## NbTaAl6 (P4/mmm)
MS2 results
remark: doubtful: it includes the strain energy of another functional's geometry
energy of formation: -0.38 eV/atom

## Re2WS5Te (Cm)
rVV10 results
energy of formation: -0.42 eV/atom

## WP4 (C2/c)
TM results
energy of formation: -0.24 eV/atom

## W2S3Te (Pm)
rev-vdW-DF2 results
energy of formation: -0.72 eV/atom

## SnCd2MgO4 (R3m)
DFT (LDA) results
remark: doubtful: it includes the strain energy of another functional's geometry
energy of formation: -1.38 eV/atom

## CuAg3S2 (R-3m)
DFT-PBEsol results
energy of formation: 0.01 eV/atom

## ordered Ge0.5Sn2.5C (R3m)
optPBE-vdW results
energy of formation: 0.52 eV/atom

## CuPd2In (Fm-3m)
MS0 results
energy of formation: -0.40 eV/atom

## BiFr4AsSb4 (Fmm2)
DFT-PBEsol results
energy of formation: -0.29 eV/atom

## Bi3LaSc4O12 (P1)
MACE-MPA-0 (machine-learned potential) results
energy of formation: -2.80 eV/atom

## La2MgCa (Fm-3m)
DFT-PBEsol results
energy of formation: 0.03 eV/atom

## AlTi2TaB8 (P6/mmm)
MS-PBEl results
remark: doubtful: it includes the strain energy of another functional's geometry
energy of formation: -0.69 eV/atom

## Ca2SrBr6 (P-62m)
DFT-r2SCAN results
energy of formation: -2.38 eV/atom

## AuAg (P-3m1)
RPA@r²SCAN results
energy of formation: -0.02 eV/atom
experiment: Ag0.5Au0.5 (alloy, Fm-3m): formation enthalpy = -0.95 kcal/mol (solid solution)

## TiLiNO (Pmmn)
MACE-MPA-0+D3(BJ) (machine-learned potential) results
energy of formation: -2.22 eV/atom

## In2GaBP4 (Amm2)
r²SCAN+D4 results
remark: doubtful: it includes the strain energy of another functional's geometry
energy of formation: -0.17 eV/atom